First-principles data

formula  space group  case  method  result
orthorhombic KNa8V3O3S9  Cmc2_1  -  hybrid DFT (HSE06)  mass density 2.23 g cm⁻³; energy above the convex hull of competing phases 8 meV per atom
orthorhombic MgMnB4  Pbam  NSP calculation  hybrid DFT (HSE06)  computed bandgap 0.00 eV
tetragonal HgZnGeS4  I-4  -  r2SCAN+rVV10  V/N 22.0 Å3/atom
orthorhombic YSc2O4  Cmcm  -  DFT (r2SCAN)  net spin moment 0.00 μB per atom
rhombohedral ordered AlTe0.5Se0.5  R3m  -  r2SCAN+rVV10  mass density 3.84 g cm⁻³; energy above the convex hull of competing phases 51 meV per atom; cohesive energy 3.76 eV atom⁻¹
YMnGa  Imma  -  DFT (r2SCAN)  mass density 6.04 g cm⁻³; energy above the convex hull of competing phases 65 meV per atom; cohesive energy 3.85 eV atom⁻¹; total DOS at the Fermi energy 0.65 per eV per atom
rhombohedral Sr3N  R-3c  -  DFT (r2SCAN)  bulk elastic modulus 19 GPa
DyTiNbO6  P21/c  -  r2SCAN with the gap of HSE06, with independent particles  Im(ñ) of the film at 193 nm 1.43; n_film(193 nm) 2.73